At the r2SCAN level, aluminum-site silicon (12-fold site) in Al₅PtTi in P4/mmm, #123 (1 in 20) shows a cell length a of 4.166 Å, a unit-cell parameter c of 6.550 Å, an average bond length at the dopant site (12 nearest neighbors) of 2.824 Å and a relative variation of the volume per atom of -0.577 %.